Computed values

[RPBE-D3//r²SCAN+rVV10] HCOOH adsorbed on Si(100)-(2×1), with one H on each dimer atom, coverage 0.85 per nm², reacted: CH3O2 (with H from the surface, on Si) (remark: not checked against measurements; other products may be lower): energy change on reactive adsorption of the gas-phase molecule (negative if exothermic) = -0.81 eV
[r²SCAN+rVV10] Ca and Ti co-doped wurtzite GaN (16.7% and 16.7% of cation sites, respectively), σ = 0, single SQS configuration, Ga₃₂Ca₈Ti₈N₄₈: volume per cation = 24.72 Å^3, c/a ratio = 1.589, mean wurtzite u value = 0.3835
[PBEsol ΔSCF on r²SCAN+rVV10 geometries] clean NiAl(110) surface, Br atom (bonded to Al and 2 Ni of the surface; one of 2 alike) of reacted Br2 (split into 2 × Br (on Al and Ni)), surface concentration Γ = 1.08 nm⁻² (remark: not checked against measurements; other products may be lower): Br 3d5/2 core-level shift vs. Br-bonded Br in gaseous Br₂ (adsorbate-free surface work function added to the binding energy) = -3.32 eV
[GGA-PBEsol] hydroxylated bixbyite In₂O₃(111) slab carrying 3.4 bridge-bonded OH per nm², band of the O-H stretch of OH bonded to two In (one mode per cell) at the reacting site before the step O-H* + HfCl4 → O-HfCl3* + HCl, 1.8 nm² per periodic cell (remark: not checked against measurements; rough, from few k-points): integrated IR absorption intensity per cell, summed over both in-plane polarisations = 0.4 km/mol
[ωB97M-V/SMD//B3LYP-D4] second transition state in the aqueous oxidation of the Si-Ge bond of SiH2(OH)-Ge(GeH3)3 (a cluster model of SiGe) by HO2⁻, 3 further explicit waters, etchant at 1 mol/L, multistep oxidation; at this point: Ge-O forms, Si-Ge breaks, O-O breaks and H transfer: bond order (Wiberg) of the Si–Ge linkage to the departing fragment = 0.54, IAO charge on the central Si atom = 1.14 e, IAO-derived partial atomic charge on the Ge being displaced = -0.20 e
[transition-state theory on r²SCAN+rVV10] bare TiN(100), RuO4 adsorbed on a full inhibitor layer of 1,2,4-triazole (bound by triazole → C2H2N3* + ½ H2; 5.6 per nm²), 1.78 nm² cell, gas at 10 Pa (remark: not checked against measurements; with estimated vibrations): lg θeq for molecular adsorption at 250 °C, with no reactions considered = -7.1
[r²SCAN] amorphous oxide of In and Zn in the atomic ratio 1:2, In atom (neighbours O at 2.04, 2.08, 2.19, 2.19 and 2.24 Å; nearest metal Zn at 3.03 Å; 2.77 Å from the defect) at interstitial H (charge +1; as a hydroxyl; nearest metals Zn at 2.5 Å, In at 2.5 Å, In at 2.7 Å, In at 2.7 Å and In at 2.8 Å) (remark: such values missed their lab check, which had only other elements; a learned potential made the glass): C_Q(¹¹⁵In) = -275 MHz, quadrupole asymmetry parameter η = 0.72
[RPBE on rescaled rev-vdW-DF2 geometries] Cl substituting for one Sc atom at a depth of 4.8 Å in Sc-terminated ScSi(010), axes c < a < b, Cl relaxes off the site (remark: the same calculation in rev-vdW-DF2 missed its lab check on pure metals; metastable, as a structure with a displaced host atom lies over 1 eV lower): substitutional formation energy E_f (μ_Cl from gaseous HCl minus 1/2 H₂, μ_Sc from bulk solid Sc) = 4.00 eV
[r²SCAN+rVV10] anatase TiO₂ supercell of 8 formula units with 1 Ti replaced by Ba and 1 O vacancy, lowest-energy arrangement identified, zero stress, space group Cm (No. 8) (remark: not checked against measurements; the anatase cell is probably only metastable; the anatase cell is partly reconstructed; functionals give different space groups): avg. bond distance for Ti = 1.905 Å, length of the shortest bond to any titanium atom = 1.787 Å, ECN of Ti = 5.1, largest titanium shift from the ideal position = 0.65 Å, avg. bond distance for Ba = 2.708 Å, length of the shortest bond to any barium atom = 2.538 Å
[r²SCAN+rVV10] Hf₀.₅Zr₀.₅O₂ (polar orthorhombic Pca2₁) doped with Ga on 6.25% of the cation sublattice and charge-balanced by vacancies on 1.56% of O sites, (111)-oriented film at +2% epitaxial strain, biaxial, one Hf₁₅Zr₁₅Ga₂O₆₃ special quasirandom structure, uniform switching through the Pbcm phase, oxygen ions passing through the cation planes: volume per cation site (TS) = 33.53 Å^3, computed band-gap energy (at the transition state) = 3.78 eV
[r²SCAN+rVV10] adsorbate-free amorphous HfO₂, etch step COF2(g) → COF (on 1 Hf and 1 O) + F (on 2 Hf) (COF2 breaking its C-F bond), 1.19 nm² slab cell (remark: one patch of a glass that a learned potential made): zero-point energy contribution to the adsorption energy prior to reaction = 0.05 eV, ZPVE correction to ΔE_rxn (product relative to separated reactants) = 0.05 eV
[ωB97X-D3(BJ)] gaseous SF3Cl, name: chlorotrifluorosulfur: minimum S–F distance between central atom and ligand = 1.566 Å, longest S(center)–F(ligand) distance = 1.665 Å, S–Cl interatomic distance = 2.006 Å, smallest ∠(Cl–S–F) = 89 degrees, maximum Cl–S–F valence angle = 104 degrees, minimum F-S-F angle = 87 degrees
[rev-vdW-DF2//PBE0-D3(BJ)] gas-phase reaction Ir(CH2CHCHCH2)Cp → Ir(CH2CHCHCH2) + Cp (remark: not checked against measurements): ΔH_rxn at 298 K = 495.8 kJ/mol
[r²SCAN+rVV10] isolated slab with 4 metal-atom layers built from bulk ferroelectric Pca21 ZrO₂ in the (010) orientation, top and bottom surfaces each losing 2 O per 27 Å² cell and gaining 2 F per O lost, polar direction c (remark: not checked against measurements; it may have no barrier to the lower form; only metastable): cation interlayer distance d_1,2, counted from the higher-vacuum-level face = 2.365 Å, cation interlayer distance d_2,3, counted from the higher-vacuum-level face = 2.681 Å, cation interlayer distance d_3,4, counted from the higher-vacuum-level face = 2.555 Å
[rev-vdW-DF2] reaction Ru(EtCp)(dmpd)* → Ru(CH3C(CH2)CC(CH2)CH3)(EtCp)* + H* on Ru(10-11), dmpd: 2,4-dimethylpentadienyl (remark: this method puts whole depositions too far uphill): ΔrE for separately adsorbed species = -3.09 eV
[HSE06 on r²SCAN+rVV10 geometries] 180° (100) wall between ferroelectric domains of Pca21 orthorhombic Hf₀.₅Zr₀.₅O₂, with the tetragonal pattern kept and the polar layers shifted by half a cell, cations ordered in planes that alternate along c (remark: not checked against measurements; no true barrier, as the top lies below an end in this method): Eb for whole-wall migration by one step, oxygen staying within its cation tetrahedron = -5.9 mJ/m²
[HSE] 2:1:1 amorphous In-Ga-Zn oxide (In:Ga:Zn atomic ratio) (remark: a learned potential made the glass; not checked against measurements): ⟨me*⟩ = 0.247 m_e
[r²SCAN+rVV10] Ge(100)-(2×1) with 0.5 ML OH and 0.5 ML H (one of each on every dimer, OH all on one side of the row), band of the umbrella of CH3 bonded to N (6 modes per cell) at the reacting site after the step O-H* + Hf(NMe2)4 → O-Hf(NMe2)3* + HNMe2, 1.3 nm² per periodic cell (remark: not checked against measurements; this method's intensities are noisy on Si and Ge, and weak ones by twofold or more; the product may have lower forms): infrared intensity I⊥ (per cell, field perpendicular to the surface plane) = 3.2 km/mol
[ωB97M-V//ωB97X-D3(BJ)] gas-phase dissociative electron attachment e⁻ + InMe2(SH) → InMe2 + SH⁻ (remark: not checked against measurements): minimum energy thermochemically required for the reaction at 0 K = 1.16 eV
[scalar-relativistic CCSD(T)] isolated neutral N–Os atom pair, lowest state found, referenced to the free atoms (remark: not checked against measurements): pair potential V(r) at r = 0.6 Å = 435.9 eV, pair potential V(r) at r = 0.7 Å = 241.0 eV
[r²SCAN] face-centered cubic Ir, Ir vacancy hopping, path: a nearest-neighbour hop (remark: the same calculation in PBEsol missed its lab check): pressure derivative of the migration barrier, dE_m/dP = 3.5 Å^3, rate of change of the diffusion barrier with equibiaxial tensile strain in the (111) plane, lowest value over orientations = -165 meV/%, rate of change of the diffusion barrier with equibiaxial tensile strain in the (111) plane, highest value over orientations = -84 meV/%, minimum strain derivative of the migration barrier over orientations, uniaxial stress along [100] (tensile strain positive) = -195 meV/%, maximum strain derivative of the migration barrier over orientations, uniaxial stress along [100] (tensile strain positive) = 43 meV/%
[DD-r²SCAN] InGaZnO₄ in P2/m, monoclinic, Hᵢ-Oᵢ complex, ordered-cation model, N↑ − N↓ equivalent to 0 μB at q = +1 and 1 μB at q = 0, q = +1 not in its lowest-energy configuration but a metastable one (remark: a lower electronic state was found; one charge is never the lowest (negative U); one vibration describes it poorly; from an extrapolated curve; such values missed their lab check): electron–phonon coupling strength (Huang–Rhys factor) in charge state 0, from the geometry of charge state +1 = 150
[ωB97M-V//ωB97X-D3(BJ)] gas-phase dissociation ZnEtCl⁻ → ZnCl + C2H5⁻ (remark: not checked against measurements): dissociation energy at 0 K = 3.39 eV
[ωB97M(2)//PBE0-D3(BJ)] gas-phase reaction CoCp(C4H6) → CoCp + butadiene, C4H6: butadiene (remark: not checked against measurements; far from the other functionals): reaction enthalpy for bond cleavage at 298 K = 413.7 kJ/mol
[HSE] wurtzite CdSe, Tiᵢ (remark: a lower state may be missing; a charge may not be stable; this method missed its lab check on levels): ZPL position for electron capture by a center of charge +3 = 1.33 eV, relaxation energy for electron capture in charge state +3 = 0.32 eV, mean phonon energy Eph for capture of an electron by the +3 charge state = 20 meV, lower bound on the HR factor for electron capture at charge +3 = 16.1, classical ΔEb for nonradiative electron capture at charge +3 = 0.81 eV, emission peak energy for radiative electron capture in charge state +3 = 1.01 eV
[ωB97X-D3(BJ)] gaseous WO2H(OiPr)⁺, doublet, cation of: hydrido(isopropoxo)dioxotungsten: zero point energy (ZPE) = 2.979 eV
[DLPNO-CCSD(T)/CBS//B3LYP-D4 plus ωB97M-V/SMD solvation] Si-Si oxidation in the SiH(SiH₃)F-SiH₃ silicon cluster model by H₂O₂(aq), extra explicit H2O: 3, etchant: 1 mol/L, reaction type: multistep oxidation (remark: this method missed its lab check): Gibbs free energy of the reactant complex relative to the separated reactants at 25 °C = 29.1 kJ/mol, Gibbs free energy change for forming the intermediate adduct from the separated reactants at 25 °C = 57.9 kJ/mol, Gibbs energy at 25 °C of the second activated complex (formation of Si–O, scission of Si–Si and O–O, transfer of hydrogen) taking the separated reactants as zero = 80.2 kJ/mol, G_rel of the product complex (25 °C, reference: infinitely separated reactants) = -505.9 kJ/mol
[PBE0-D3(BJ)] gas-phase reaction TaCl5 + HF → TaFCl4 + HCl (remark: not checked against measurements; the reactants first form a complex; the barrier from the reactants' complex may be much higher): Δ‡H (one step, 298 K, from separated reactants) = -3.4 kJ/mol, S(TS) − ΣS(separated reactants) at 298 K and 1 bar, one step = -137 J/(mol K)
[optB88-vdW//rev-vdW-DF2] Ru(CH3C(O)CC(CH3)O)(acac)(CO)2 adsorbed on Al-terminated RuAl(100), acac: acetylacetonate (remark: the same calculation in rev-vdW-DF2 missed its lab check; a bond is so stretched that an adsorbate may be little more than its pieces): formation energy ΔEf with respect to solid ruthenium and gaseous CH₄, H₂O and H₂ = 8.88 eV
[r²SCAN] La-doped monoclinic Hf₀.₅Zr₀.₅O₂ (P21/c) with La on 6.25% of cation sites and charge-compensating vacancies on 1.56% of O sites, εxx = εyy = +1% referred to the polar phase's (111) plane, this phase's own lowest-energy orientation, one SQS realization, Hf₁₅Zr₁₅La₂O₆₃ (remark: not checked against measurements): ⟨ε^S⟩, static relative permittivity = 20.8, ε⊥ at constant strain (long axis ≈55°, twofold axis ≈55° to the film normal, normal within the obtuse monoclinic angle) = 22.0, orientationally averaged ε∞ = 4.84, smallest eigenvalue of the static εr tensor at zero strain change = 18.1, intermediate principal component of the static permittivity tensor (clamped) = 21.6, largest principal static εr at constant strain = 22.7
[detailed balance with unit sticking on rev-vdW-DF2] AlH₂[MeC(NMe)2] on CoAl(110) with Al/Co termination, Me-amd: N,N'-dimethylacetamidinate (remark: this method missed its lab check on binding energies): log10 of the rate constant for desorption in s⁻¹ at 200 °C = -21.3, log10 of the rate constant for desorption in s⁻¹ at 300 °C = -14.6, log10 of the rate constant for desorption in s⁻¹ at 400 °C = -9.9
[PBE0-D3(BJ) on r²SCAN+rVV10 geometries] PSG with a cation fraction P/(P + Si) of 1/9 (model Si₃₂P₄O₇₄), one NH3 molecule (remark: not checked against measurements; the glass is a bond-switching model; in some cells a lower path may be missing): median permeation barrier over 5 cells (highest point on the lowest-barrier path through the glass, relative to the free gas) = 0.17 eV, median of ETS − E_min for diffusion over 5 cells (TS: highest point of the easiest path through the glass, min: lowest-energy site) = 1.06 eV